Crystal  Space group  Method  Shear modulus [GPa]  Young's modulus [GPa]
Sc9Ti11Si12  P-62m, #189  DFT (r2SCAN)  92  218